{"compound": "orthorhombic Al₃GaN₂Sb₂", "space_group": "#35", "system": "S_{Sb}, substitution level 1/8", "method": "PET-MAD-S 1.6 (machine-learned potential)", "energy of substitution [eV]": -1.22}
{"compound": "Zr₂VSe₆ (zirconium vanadium selenide)", "system": "Sb_{Se} in a sheet, substitution level 1/24", "method": "DFT (r2SCAN)", "remark": "doubtful: it includes the strain energy of another functional's geometry", "energy of substitution [eV]": 1.72}